{"formula": "gaseous SiH3(SMe)", "case": "name: (methanethiolato)silane", "xc": "ωB97M-V without VV10//ωB97X-D3(BJ)", "remark": "not checked against measurements", "static isotropic electronic polarizability α_iso [Å3]": 9.43}
{"formula": "one Mg atom on free-standing graphene with a divacancy rebuilt as three pentagons and three heptagons", "xc": "r2SCAN+rVV10", "remark": "this method missed its lab check", "depth of the deepest binding site below the free-atom energy (positive if bound) [eV]": 1.09, "transition-state energy for penetration relative to the free atom [eV]": 4.62, "relative energy of the deepest site (zero: Mg atom in its bulk) [eV]": 0.72, "E_f of the penetration transition state (μ_Mg = bulk Mg) [eV]": 6.43, "energy at the most stable site relative to an adatom on the pristine sheet [eV]": -0.95, "transition-state energy of through-layer migration, adatom on the pristine layer as reference [eV]": 4.76}
{"formula": "gaseous Ag(C8H23Si3)(C11H20N2) (C8H23Si3 has SMILES CC[Si-]([Si](C)(C)C)[Si](C)(C)C, C11H20N2 has SMILES CC(C)(C)n1[c-][n+](C(C)(C)C)cc1)", "case": "from the crystal with space group P-1, 2 formula units per primitive cell", "xc": "rev-vdW-DF2", "μ [D]": 9.31, "lowest harmonic wavenumber [cm⁻¹]": 7, "average length of the Ag–C bonds [Å]": 2.157, "average length of the Ag–Si bonds [Å]": 2.402}
{"formula": "hydroxylated α-quartz SiO2(0001) (9.7 geminal OH/nm²)", "case": "C atom (bonded to 3 H and C; one of 2 alike) of intact adsorbed AlMe2(OiPr), coverage 0.70 × 10¹⁴ cm⁻²", "xc": "r2SCAN ΔSCF on r2SCAN+rVV10 geometries", "remark": "not checked against measurements", "C 1s binding energy minus that of C bonded to 3 H and one C in gaseous AlMe2(OiPr) [eV]": -0.47, "initial-state part of the C 1s shift (relative to C bonded to 3 H and C in gaseous AlMe2(OiPr)) [eV]": 0.21, "final-state (screening) part of the C 1s shift (relative to C bonded to 3 H and C in gaseous AlMe2(OiPr)) [eV]": -0.68}
{"formula": "reaction SiClI3* → SiI3* + Cl* on Si-terminated ZrSi2(021) (axes c < a < b)", "xc": "optB88-vdW//rev-vdW-DF2", "remark": "not checked against measurements", "surface reaction energy ΔE, each adsorbate in its own cell [eV]": -1.55}
{"formula": "grain-boundary Al in fcc Cu (Σ17 symmetric tilt, (410) plane, [001] axis)", "case": "one segregated atom for every 0.79 nm² of boundary", "xc": "r2SCAN meta-GGA", "remark": "only its sign was checked against measurements", "free-surface minus interface segregation energy per solute atom (Rice-Wang, negative = embrittling), with the solute at its as-cleaved surface site [eV]": 0.09, "areal change in separation energy caused by the solute, with no solute rearrangement to other sites on the fracture surface [J m-2]": 0.02}
{"formula": "monoclinic (P21/c) ZrO2 with Mg on 3.12% of the cation sites and Ta on 6.25% of the cation sites", "case": "stress-free, one quasi-random Zr29Ta2MgO64 cell", "xc": "DFT-LDA", "remark": "not checked against measurements", "tr(ε∞)/3": 5.31}
{"formula": "a-InGaZnO (In:Ga:Zn = 2:3:1)", "case": "O atom (bonded to 3 In and 1 Ga; 3.01 Å from the defect) at an O vacancy holding two H (charge +2; as one H on metal and a hydroxyl; the missing O was bonded to 1 In and 2 Ga; nearest metals Ga at 2.0 Å, In at 2.0 Å, Ga at 2.5 Å, Zn at 3.5 Å and Ga at 3.5 Å)", "xc": "LAK on r2SCAN geometries", "remark": "such values missed their lab check; a learned potential made the glass", "¹⁷O quadrupolar coupling constant C_Q [MHz]": 1.94}
{"formula": "the product complex of the gas-phase ligand exchange Ga(C2H5)3 + Si2H6 → GaH(C2H5)2 + CH3CH2SiH2SiH3", "case": "singlet", "xc": "PBE0-D3(BJ)//ωB97X-D3(BJ)", "remark": "not checked against measurements", "enthalpy minus the summed enthalpies of the isolated reactants, all at 298 K [kJ mol⁻¹]": -40.8}
{"formula": "antipolar orthorhombic (Pbca) ZrO2 with Si on 3.12% of the cation sites and uncompensated vacancies on 1.56% of the O sites", "case": "stress-free, one quasi-random Zr31SiO63 cell", "xc": "r2SCAN meta-GGA", "remark": "not checked against measurements", "energy relative to the polar orthorhombic Pca2_1 phase [meV per formula unit]": 0.0}
{"formula": "Sn-doped puckered GeSe monolayer, Sn on the Ge sublattice, free-standing", "xc": "HSE06 hybrid DFT", "remark": "a lower bound, as the guest's own compounds aren't counted; not checked against measurements", "formation energy of the neutral defect (Ge-rich, Sn from α-Sn) [eV]": -0.38, "formation energy of the neutral defect (Se-rich, Sn from α-Sn) [eV]": -0.74}
{"formula": "surface reaction CH3CH(CH3)O(ads) → CH3C(CH3)O(ads) + H(ads) on C49-TiSi2(021) with Si termination (lattice parameters a < c < b)", "xc": "optB88-vdW//rev-vdW-DF2", "remark": "the same calculation in rev-vdW-DF2 missed its lab check", "activation energy (Ea) relative to the adsorbed reactant state [eV]": 1.61}